| Crystal | Symmetry | Case | Method | Remark | Result |
|---|---|---|---|---|---|
| tetragonal BiCoO3 | - | transition: Néel | r²SCAN+U fit to orders, mean field | - | MFA antiferromagnetic transition temperature T_N by energy-mapping analysis 550 K |
| SrPtTe | F-43m | - | DFT-PBE | - | net magnetization 0.00 μB/atom |
| N2S3Cl2 | P2_1 | - | r²SCAN+D4 | - | calculated band gap 1.53 eV |
| Rb3SbAs6 | R3 | - | DFT (r2SCAN) | - | crystal density 3.35 g cm⁻³; energy above the convex hull of competing phases 48 meV/atom; cohesive energy 2.61 eV atom⁻¹ |
| Ta3Os2Si3 | Cmcm | - | DFT (r2SCAN) | - | crystal density 13.90 g cm⁻³; energy above the convex hull of competing phases 87 meV/atom; cohesive energy 7.29 eV atom⁻¹; N(E_F) 0.41 per eV per atom |
| low-temperature orthorhombic NaCN | Pmmn | - | DFT-PBE | - | cell volume per atom 16.6 A^3/atom |
| LaMn3Rh4O12 | Im-3 | - | r²SCAN+U | - | crystal density 7.05 g cm⁻³; energy above the convex hull of competing phases -24 meV/atom |
| TaRhP | Pnma | compare: mixture | RPBE against the same mixture | - | RPBE energy relative to the mixture of competing phases 29 meV/atom |
| PbTiF6 | Fm-3m | - | DFT (r2SCAN) | - | crystal density 3.79 g cm⁻³; cohesive energy 4.86 eV atom⁻¹ |
| TiFeAs | P4/nmm | - | r²SCAN+rVV10 | - | E_f -0.70 eV atom⁻¹ |
| YbMgPb | Pnma | - | DFT (r2SCAN) | - | compression modulus 44 GPa |
| RbCoCrCl6 | Cm | - | r²SCAN+U | - | crystal density 3.08 g cm⁻³; energy above the convex hull of competing phases 147 meV/atom |
| eskolaite (Cr2O3) | - | bands: r2scan | constrained RPA (on r²SCAN's bands without spin) | - | on-site Coulomb repulsion U in the frontier d bands from constrained RPA 3.2 eV; cRPA Hund's coupling J for the frontier d bands 0.48 eV; correlation strength U/W of the frontier d bands from constrained RPA 1.38; ratio of the intersite electron-transfer energy cost to the hopping-induced orbital broadening 1.81 |
| AgMnO2 | C2/m | double counting: following, kelvin: 600 | PBEsol+DMFT at 600 K | - | magnetic-ion contribution to the states at the poorer edge of that gap 44 % |
| Ti2Te3 | P-3m1 | - | r²SCAN+rVV10 | the magnetic order is undecided | largest atomic magnetic moment 0.91 Bohr magnetons; J_s 0.00 T; magnitude of the spin polarization at the Fermi level 0.0 %; lowest energy among non-FM spin configurations, referenced to FM -1 meV per magnetic atom |
| CoNiBe6 | P4/mmm | - | DFT (r2SCAN) | the magnetic order is undecided | net magnetization 0.13 μB/atom |